Simulation summary

Q: What does PET-MAD-S 1.6 (machine-learned potential) give for a neutral Al vacancy in Sc6Al2CN (Fm-3m) (40-atom cell, from the pure elements)?
A: The E$_{form}$ is 2.89 eV.

Q: What does PBEsol give for a neutral W monovacancy (VW) in triclinic LuWO$_4$Cl (P$\bar{1}$) (28-atom cell, from the pure elements) (remark: doubtful)?
A: The E$_{form}$ is 12.89 eV.

Q: What does r²SCAN+D3(BJ)+SOC give for a neutral Cd monovacancy (VCd) (site 2 of 3) in trigonal Cd$_3$Hg$_3$S$_5$Te (P3m1) (36-atom cell, from the pure elements) (remark: doubtful: it includes the strain energy of another functional's geometry)?
A: The E$_{form}$ is 4.07 eV.

Task: estimate the PET-OMAD-S (machine-learned potential) result for a neutral Cd monovacancy (VCd) (site 4 of 4) in monoclinic Cd$_4$Hg$_2$Se$_5$Te (Cm) (36-atom cell, from the pure elements).
Answer: E$_{form}$ 2.57 eV

Task: estimate the PET-OMAD-S (machine-learned potential) result for a neutral Se monovacancy (VSe) in a sheet of ZrSeTe (36-atom cell, from the pure elements).
Answer: E$_{form}$ 2.60 eV

Task: estimate the LDA result for a neutral O monovacancy (v$_\text{O}$) in a sheet of VOF$_3$ (40-atom cell, from the pure elements) (remark: doubtful: it includes the strain energy of another functional's geometry).
Answer: E$_{form}$ 3.23 eV

Task: estimate the LDA result for a neutral O monovacancy (VO) (next to 1 Li and 1 Ta) in trigonal LiBa$_3$Ta$_2$O$_9$ (P$\bar{3}$m1) (30-atom cell, from the pure elements) (remark: doubtful: it includes the strain energy of another functional's geometry).
Answer: E$_{form}$ 0.40 eV

Q: What does HSE06 give for a neutral Ge-on-Si antisite in Ti2SiGe3 (C222) (36-atom cell, from the pure elements) (remark: doubtful: it includes the strain energy of another functional's geometry)?
A: The E$_{form}$ is 0.14 eV.